DFT results

A substitutional Y impurity at the Sc site in MgAgAs-type AuScSn (Y doping level: 25%) was studied in r2SCAN meta-GGA, where its a equals 6.526 Å, its mean dopant–neighbour distance over the 4 closest atoms equals 2.887 Å and its volume change per atom equals 2.885 %.

CdZnSe2 in R3m was studied in DFT (PBEsol), where its a equals 4.129 Å, its lattice parameter c equals 20.43 Å, its theoretical density equals 5.543 g/cm^3, its nearest-neighbor distance averaged over all atoms equals 2.488 Å and its shortest interatomic distance d<sub>min</sub> equals 2.433 Å.

Within r2SCAN meta-GGA, a substitutional Rb impurity at the K site in cubic F<sub>6</sub>K<sub>2</sub>Si (1 of 8 replaced) is found to have an a of 8.068 Å, a mean dopant–neighbour distance over the 12 closest atoms of 2.916 Å and a volume change per atom of 1.994 %.

NiS in P-3m1 was studied in DFT (PBE), where its a equals 3.449 Å and its lattice parameter c equals 5.193 Å.